According to MS2, WMo3Se5Te3 [P3m1] (remark: doubtful: it includes the strain energy of another functional's geometry) has a heat of formation of -0.49 eV atom⁻¹.